DFT results

According to PET-OMAD-S (machine-learned potential), the Y-Pt compound YPt$_7$ (space group Fm$\bar{3}$m) (remark: without LO-TO splitting) has a highest zone-center phonon of 217 cm⁻¹.
According to PET-OMat-S (machine-learned potential), TaNi4Al3 (space group P4/mmm) has a shear modulus (Hill average) of 62.30 GPa, a Young's modulus (Hill average) of 166.4 GPa, an elastic constant C11 of 209.1 GPa, an elastic constant C12 of 144.7 GPa, an elastic constant C13 of 154.7 GPa and an elastic constant C33 of 195.5 GPa.